formula & symmetry & theory & result \\
\hline
Co4NbTaB4 & Cmmm, #65 & r2SCAN-L & DOS within ~0.4 eV of E_F 0.596 states/eV per atom \\
Pt3Zr2Ca & P4/mmm, #123 & MACE-MPA-0 (machine-learned potential) & C44 33.83 GPa; ν_H 0.348; longitudinal wave velocity of the polycrystalline aggregate 3.714 km s⁻¹; transverse sound velocity v_t of the polycrystalline aggregate 1.791 km s⁻¹; Debye temperature from elastic constants 219.9 K \\